First-principles data

With r²SCAN, we obtain for Y5Ni2Au2 in Cmce an occupation n_4d per Y atom of 2.1, a centre of gravity of the occupied Y 4d states with respect to the Fermi energy of -1.97 eV, an occupation n_3d per Ni atom of 8.9, a centre of gravity of the occupied Ni 3d states with respect to the Fermi energy of -1.95 eV, an occupation n_5d per Au atom of 9.5 and a centre of gravity of the occupied Au 5d states with respect to the Fermi energy of -5.16 eV.
Calculations on BeGaAlSe4 in I-4, no. 82 with r²SCAN yield an occupation n_4s per Ga atom of 1.0, a band center ε_4s − E_VBM of occupied Ga states of -6.87 eV, an occupation n_4p per Ga atom of 1.7, an occupation n_3p per Al atom of 1.6, an occupation n_4p per Se atom of 4.5 and a band center ε_4p − E_VBM of occupied Se states of -2.40 eV.
Calculations on C22H16Cd3N30S6 in P-1, no. 2 with r²SCAN+rVV10 yield an occupation n_4d per Cd atom of 10, a band center ε_4d − E_VBM of occupied Cd states of -7.15 eV, an occupation n_2p per C atom of 2.3, a band center ε_2p − E_VBM of occupied C states of -5.53 eV, an occupation n_2p per N atom of 3.2 and a band center ε_2p − E_VBM of occupied N states of -4.48 eV.
Calculations on trirutile copper(II) tantalate with r²SCAN yield an occupation n_3d per Cu atom of 9.2, a centre of gravity of the occupied Cu 3d states with respect to the Fermi energy of -2.79 eV, an occupation n_5d per Ta atom of 2.3, a centre of gravity of the occupied Ta 5d states with respect to the Fermi energy of -5.33 eV, an occupation n_2p per O atom of 4.9 and a centre of gravity of the occupied O 2p states with respect to the Fermi energy of -4.05 eV.
Calculations on Rh5Pd in Cmmm, no. 65 with r²SCAN yield an occupation n_4d per Rh atom of 8.1, a centre of gravity of the occupied Rh 4d states with respect to the Fermi energy of -3.02 eV, an occupation n_4d per Pd atom of 9.1 and a centre of gravity of the occupied Pd 4d states with respect to the Fermi energy of -3.59 eV.
Calculations on BaPb3Br4F4 in P4mm, no. 99 with r²SCAN yield an occupation n_5p per Ba atom of 6.0, a band center ε_5p − E_VBM of occupied Ba states of -10.62 eV, an occupation n_6s per Pb atom of 1.9, a band center ε_6s − E_VBM of occupied Pb states of -5.81 eV, an occupation n_6p per Pb atom of 0.9 and a band center ε_6p − E_VBM of occupied Pb states of -2.91 eV.
With r²SCAN, we obtain for LaAu4Ge in Cmcm, no. 63 an occupation n_5d per La atom of 2.1, a centre of gravity of the occupied La 5d states with respect to the Fermi energy of -3.24 eV, an occupation n_4f per La atom of 0.2, a centre of gravity of the occupied La 4f states with respect to the Fermi energy of -2.59 eV, an occupation n_5d per Au atom of 9.6 and a centre of gravity of the occupied Au 5d states with respect to the Fermi energy of -4.65 eV.
Calculations on C8H12N2O4 in P-1, no. 2 with r²SCAN+rVV10 yield an occupation n_2p per N atom of 3.6 and a band center ε_2p − E_VBM of occupied N states of -4.12 eV.
With r²SCAN+U, we obtain for Rb4CuSi2O7 in P-1, no. 2 an occupation n_4p per Rb atom of 6.0, a band center ε_4p − E_VBM of occupied Rb states of -9.89 eV, an occupation n_3d per Cu atom of 9.3, a band center ε_3d − E_VBM of occupied Cu states of -3.63 eV, an occupation n_3p per Si atom of 0.9 and a band center ε_3p − E_VBM of occupied Si states of -4.29 eV.
Calculations on Hg3Tl2S2 in Cmmm, no. 65 with r²SCAN+rVV10 yield an occupation n_5d per Hg atom of 9.9, a band center ε_5d − E_VBM of occupied Hg states of -6.89 eV, an occupation n_6s per Tl atom of 1.8, a band center ε_6s − E_VBM of occupied Tl states of -4.79 eV, an occupation n_6p per Tl atom of 1.3 and an occupation n_3p per S atom of 4.7.
With r²SCAN, we obtain for Zr2MoGe6 in C222, no. 21 an occupation n_4d per Zr atom of 3.3, a centre of gravity of the occupied Zr 4d states with respect to the Fermi energy of -2.43 eV, an occupation n_4d per Mo atom of 5.4, a centre of gravity of the occupied Mo 4d states with respect to the Fermi energy of -2.33 eV, an occupation n_4s per Ge atom of 1.4 and a centre of gravity of the occupied Ge 4s states with respect to the Fermi energy of -8.54 eV.
With r²SCAN+rVV10, we obtain for Ge2SiF8 in C2/m, no. 12 an occupation n_4s per Ge atom of 1.8, a band center ε_4s − E_VBM of occupied Ge states of -3.51 eV, an occupation n_4p per Ge atom of 0.9, a band center ε_4p − E_VBM of occupied Ge states of -3.72 eV, an occupation n_3p per Si atom of 0.7 and a band center ε_3p − E_VBM of occupied Si states of -5.93 eV.
Calculations on Ca4SiP in P4/mmm with r²SCAN yield an occupation n_3p per Si atom of 4.5, a centre of gravity of the occupied Si 3p states with respect to the Fermi energy of -1.79 eV, an occupation n_3p per P atom of 4.9 and a centre of gravity of the occupied P 3p states with respect to the Fermi energy of -3.15 eV.
Calculations on La4Pt2Au3 in P-3m1, no. 164 with r²SCAN yield an occupation n_5d per Au atom of 9.6 and a centre of gravity of the occupied Au 5d states with respect to the Fermi energy of -4.73 eV.
Calculations on Ba2SrIr in Immm, no. 71 with r²SCAN+rVV10 yield an occupation n_5p per Ba atom of 6.0, a centre of gravity of the occupied Ba 5p states with respect to the Fermi energy of -13.86 eV, an occupation n_5d per Ir atom of 8.9 and a centre of gravity of the occupied Ir 5d states with respect to the Fermi energy of -1.70 eV.
With r²SCAN, we obtain for Sr3ScSn2O9 in P-3m1, no. 164 an occupation n_3d per Sc atom of 1.3, a centre of gravity of the occupied Sc 3d states with respect to the Fermi energy of -2.34 eV, an occupation n_5s per Sn atom of 0.6, a centre of gravity of the occupied Sn 5s states with respect to the Fermi energy of -6.27 eV, an occupation n_5p per Sn atom of 0.9 and a centre of gravity of the occupied Sn 5p states with respect to the Fermi energy of -3.58 eV.